1. AlBNP (space group C2/m, monoclinic): rev-vdW-DF2 hole mass (harmonic mean over directions) 0.703 m_e, shear modulus (Hill average) 56.48 GPa, Young's modulus (Hill average) 145.9 GPa, Poisson's ratio (Hill average) 0.292
2. Ge (space group P43212), +0.5% biaxial strain in the (001) plane: r2SCAN hole mass (harmonic mean over directions) 0.307 m_e; vs observed: unstrained Ge (diamond, Fd-3m): hole mass 0.3 m_e (300 K)
3. C2H14F4O5SZr (space group P-1): r2SCAN+D3(BJ) (remark: doubtful) hole mass (harmonic mean over directions) 7.758 m_e
4. lithium palladium selenide Li2PdSe2 (space group Cmc21, orthorhombic): LDA (remark: doubtful: the gap is so narrow that the bands may be inverted) hole mass (harmonic mean over directions) 0.617 m_e
5. barium titanium sulfide BaTiS4 (space group C2/c, monoclinic), ε_biax = +1% in the (100) plane: WC (remark: doubtful) hole mass (harmonic mean over directions) 1.075 m_e
6. delafossite CuGaO2 (space group R-3m, rhombohedral), [1-100]–[0001] shear strain: +2.25%: PBEsol+D3 (remark: doubtful) hole mass (harmonic mean over directions) 1.000 m_e
7. beryllium oxide BeO (space group P42/mnm, tetragonal): r2SCAN-L hole mass (harmonic mean over directions) 1.298 m_e
8. lithium silver lead selenide LiAgPbSe2 (space group P2/c, monoclinic): BEEF-vdW hole mass (harmonic mean over directions) 0.614 m_e